Simulation summary

a free-standing ZrO2 slab (parent phase: monoclinic P21/c, orientation: (010), cation layers: 6) (1 O removed per 27 Å² of each surface, with 2 Cl added in place of each) was studied in HSE06 on r²SCAN+rVV10 geometries (remark: this method missed its lab check; the k-mesh can miss a band edge), where its ionisation energy (from the bulk band edge, mean of both faces) equals 9.31 eV. Within r²SCAN+rVV10, an unsupported 6-cation-layer Hf0.5Zr0.5O2 (110) slab cleaved from the tetragonal P42/nmc phase (indexing cell: 3.6 × 3.6 × 5.2 Å, cation order: alternating Hf/Zr planes, NH3 coverage: 1 per 26 Å² cell on each face) (remark: not checked against measurements; it may have no barrier to the lower form; sensitive to the arrangement of H; only metastable; the k-mesh can miss a band edge) is found to have an ionisation energy (mean of both faces) of 6.28 eV, an electron affinity (mean of both faces) of 2.14 eV and a calculated band gap (counting any surface states) of 4.1 eV. an unsupported 8-cation-layer (101) slab cleaved from ferroelectric o-HfO2 (Pca21) ([001] polar axis, 1 N per 36 Å² cell replacing O on the positive side, each paired with one H⁺ added to the negative side) was studied in r²SCAN+rVV10 (remark: the same calculation in HSE06 missed its lab check; sensitive to the arrangement of H; the k-mesh can miss a band edge), where its ionisation energy (from the bulk band edge, polarization's positive face) equals 6.84 eV and its ionisation energy (from the bulk band edge, polarization's negative face) equals 6.08 eV. Within r²SCAN+rVV10, an unsupported 6-cation-layer ZrO2 (101) slab cleaved from the tetragonal P42/nmc phase (orientation referred to a 3.6 Å × 3.6 Å × 5.2 Å cell, uncovered faces, each 45 Å² cell containing 2 Gd in place of central-layer Zr plus 1 O vacancy) (remark: not checked against measurements; the doped film is only metastable; the k-mesh can miss a band edge; 4f levels left out) is found to have an ionisation energy (face with the higher vacuum level) of 7.14 eV, an ionisation energy (face with the lower vacuum level) of 7.09 eV, an electron affinity (face with the higher vacuum level) of 2.92 eV, an electron affinity (face with the lower vacuum level) of 2.87 eV and a calculated band gap (counting any surface states) of 4.2 eV. Within one-shot HSE06 on r²SCAN+rVV10 orbitals and geometries, a self-supporting (112)-cut sheet of tetragonal anatase (I41/amd) TiO2 made up of 6 layers of cations (HF adsorbed on both faces, 1 per 29 Å² on each) (remark: this method missed its lab check; sensitive to the arrangement of H; the k-mesh can miss a band edge) is found to have an ionisation energy (from the bulk band edge, mean of both faces) of 8.98 eV. Within one-shot HSE06 on r²SCAN+rVV10 orbitals and geometries, a free-standing (0001) film of 6 cation layers cut from α (corundum, R-3c) Al2O3 (indexed on a 4.8 × 4.8 × 13.0 Å cell, bare) (remark: this method missed its lab check; the k-mesh can miss a band edge) is found to have an ionisation energy (from the bulk band edge, mean of both faces) of 7.61 eV. a (0001)-cut slab of B4 (wurtzite, P63mc) ZnO with 2 cationic layers and vacuum on both sides (bare, faces named by its polarization as cut) was studied in HSE06 on r²SCAN+rVV10 geometries (remark: not checked against measurements; the film left that phase as it relaxed, and what it became depends on the search; the k-mesh can miss a band edge), where its ionisation energy (polarization's positive face) equals 6.09 eV, its ionisation energy (polarization's negative face) equals 6.11 eV, its electron affinity (polarization's positive face) equals 2.91 eV, its electron affinity (polarization's negative face) equals 2.93 eV and its calculated band gap (counting any surface states) equals 3.2 eV.